Calculated properties

At the SCAN+rVV10 level, ordered Pt₃Al₀.₅In₀.₅ [Fm3̄m] shows a near-Fermi-level density of states (DOS, window half-width ≈ 0.4 eV) of 0.516 states/eV per atom.
According to DFT-PBEsol, a Ga_Sb center in cubic Ti₃Sb (with 12.5% gallium) has a near-Fermi-level density of states (DOS, window half-width ≈ 0.4 eV) of 1.461 states/eV per atom.
According to DFT-r2SCAN, Cu₂CoRhAl₇ [C2] has a mean interatomic distance between cobalt and its 10 nearest neighbouring atoms of 2.591 Å and a mean interatomic distance between rhodium and its 10 nearest neighbouring atoms of 2.617 Å.
At the DFT-r2SCAN level, a neutral Oᵢ center in Mo₄AgCuAl₁₀ [Pmmm] (32-atom supercell, referenced to the pure elements) (remark: doubtful) shows an energy of formation of -1.57 eV.
According to DFT-PBEsol, the (100) surface of Zr3Al2 [P42/mnm] (11.4 Å film) has a γ_surf of 2.03 J/m2.
According to SCAN+rVV10, a neutral Ga-on-As antisite (site 1 of 2) in Ga5As3Sb2 [I-4m2] (30-atom cell) has a calculated highest occupied to lowest unoccupied eigenvalue gap of 0.000 eV.
At the SOGGA level, NiAgAl₂ [P4/mmm] shows a near-Fermi-level density of states (DOS, window half-width ≈ 0.4 eV) of 0.269 states/eV per atom.
At the DFT-PBEsol level, Pt₃Cu₄(001) surface [I4/mmm] (d_slab = 12.1 Å) shows a γ_surf of 2.15 J/m2.